Calculated properties

Task: estimate the PBEsol+DMFT result for a neutral vacant Mo site (VMo) in TaW₂Mo (#216) (supercell size: 32 atoms).
Answer: largest local d moment surviving at long times in the paramagnet 0.076 Bohr magnetons and max. d-shell μ_inst 1.725 Bohr magnetons

Task: estimate the PBEsol+DMFT result for SrNi₂V₂O₈ (#148).
Answer: largest local d moment surviving at long times in the paramagnet 1.818 Bohr magnetons and max. d-shell μ_inst 1.874 Bohr magnetons

Task: estimate the PBEsol+DMFT result for substitutional Fe on the Zn site (FeZn) in ilmenite-type ZnSiO₃ (sublattice concentration 1/8).
Answer: largest local d moment surviving at long times in the paramagnet 3.860 Bohr magnetons and max. d-shell μ_inst 3.878 Bohr magnetons

Q: What does PBEsol+DMFT give for a neutral Pb antisite on the Ba site (PbBa) in Ba₂PbRuO₆ (#87) (supercell size: 30 atoms)?
A: The largest local d moment surviving at long times in the paramagnet is 2.569 Bohr magnetons and the max. d-shell μ_inst is 2.855 Bohr magnetons.

Q: What does PBEsol+DMFT give for a (100)-oriented film of MgCdZn₄O₆ (~13 Å thick ({001} of the parent tetragonal lattice), outermost Zn replaced by Ni)?
A: The largest local d moment surviving at long times in the paramagnet is 1.913 Bohr magnetons and the max. d-shell μ_inst is 1.935 Bohr magnetons.

Q: What does PBEsol+DMFT give for a (100) slab of ScFeCo₂Sb₂ (#31) (8.3 Å thick)?
A: The largest local d moment surviving at long times in the paramagnet is 2.417 Bohr magnetons and the max. d-shell μ_inst is 2.670 Bohr magnetons.

Task: estimate the PBEsol+DMFT result for Ni substituting for V in Ta4VN5 (P-6m2) (1 in 4).
Answer: largest local d moment surviving at long times in the paramagnet 0.501 Bohr magnetons and max. d-shell μ_inst 1.752 Bohr magnetons

Q: What does PBEsol+DMFT give for a (010)-oriented film of Mn₂Rh₃Ge (approximately 13 Å thick, indexed in the ordered unit cell, with Re on the outermost Mn sites)?
A: The largest local d moment surviving at long times in the paramagnet is 3.950 Bohr magnetons and the max. d-shell μ_inst is 4.051 Bohr magnetons.

Q: What does PBEsol+DMFT give for a neutral Co antisite on the Mn site (CoMn) in MoMn₂Co (#225) (supercell size: 32 atoms)?
A: The largest local d moment surviving at long times in the paramagnet is 1.627 Bohr magnetons and the max. d-shell μ_inst is 2.496 Bohr magnetons.

Q: What does PBEsol+DMFT give for substitutional Pt on the Ni site (PtNi) (next to 4 Mn and 8 Ni) in MnFe₂Pd₄Ni₅ (#123) (doped with 20% platinum)?
A: The largest local d moment surviving at long times in the paramagnet is 3.720 Bohr magnetons and the max. d-shell μ_inst is 3.857 Bohr magnetons.

Q: What does PBEsol+DMFT give for Ru₂Si (#62)?
A: The largest local d moment surviving at long times in the paramagnet is 0.110 Bohr magnetons and the max. d-shell μ_inst is 1.501 Bohr magnetons.

Q: What does PBEsol+DMFT give for Cr₂Nb₂C₃Si (#156)?
A: The largest local d moment surviving at long times in the paramagnet is 1.412 Bohr magnetons and the max. d-shell μ_inst is 2.295 Bohr magnetons.

Task: estimate the PBEsol+DMFT result for a (112̄0) slab of Ta₂VO₆ (#162) (5.2 Å thick).
Answer: largest local d moment surviving at long times in the paramagnet 2.886 Bohr magnetons and max. d-shell μ_inst 2.999 Bohr magnetons

Q: What does PBEsol+DMFT give for a neutral vacant Ti site (VTi) in TiAl₇ (#225) (supercell size: 32 atoms)?
A: The largest local d moment surviving at long times in the paramagnet is 0.191 Bohr magnetons and the max. d-shell μ_inst is 1.692 Bohr magnetons.

Task: estimate the PBEsol+DMFT result for the (001) surface of MnO2 (Fd-3m) (4.0 Å film) (remark: not the ground state).
Answer: largest local d moment surviving at long times in the paramagnet 2.874 Bohr magnetons and max. d-shell μ_inst 3.095 Bohr magnetons

Task: estimate the PBEsol+DMFT result for Zr substituting for La in LaTiPO (P4/nmm) (1 in 8).
Answer: largest local d moment surviving at long times in the paramagnet 0.231 Bohr magnetons and max. d-shell μ_inst 1.623 Bohr magnetons